DFT results

formula & system & method & remark & result \\
\hline
β-Si3N4(0001) with 6.0 NH2 and 6.0 NH per nm² & reaction N-Zr(C5H5)(NMe2)2* + NH3 → N-Zr(C5H5)(NH2)(NMe2)* + HNMe2 (co-reactant's ligand exchange; following N-H* + ZrCp(NMe2)3 → N-Zr(C5H5)(NMe2)2* + HNMe2; the grafted Zr is bonded to one NH of the surface), 1.50 nm² cell & transition-state theory on RPBE//r2SCAN+rVV10 & r2SCAN+rVV10 missed its lab check on barriers & base-10 logarithm of the per-site rate (s⁻¹, per free site) of barrier crossing from the gas at 1 Torr and 100 °C -10.7; base-10 logarithm of the per-site rate (s⁻¹, per free site) of barrier crossing from the gas at 1 Torr and 200 °C -8.0; base-10 logarithm of the per-site rate (s⁻¹, per free site) of barrier crossing from the gas at 1 Torr and 300 °C -6.2; base-10 logarithm of the per-site rate (s⁻¹, per free site) of barrier crossing from the gas at 1 Torr and 400 °C -5.0 \\
elementary step SiHBr₃* → SiBr₃* + H* on Si-terminated MoSi₂(101̄1) (hexagonal phase) & - & harmonic transition-state theory on RPBE//rev-vdW-DF2 & DFT didn't follow the whole path; the reactant is unbound in this method, so this means little & log10 of the forward rate constant in s⁻¹ at 200 °C 7.1; log10 of the forward rate constant in s⁻¹ at 300 °C 8.1; log10 of the forward rate constant in s⁻¹ at 400 °C 8.8 \\